DFT results

Formula  Space group  Functional  in-plane (ab) hole effective mass [m₀]  c-axis hole effective mass [m₀]
Cs2MnAuCl6  No. 139  r2SCAN+U+rVV10  0.78  0.41
NaCaScF6  P42nm  r2SCAN  6.0  7.0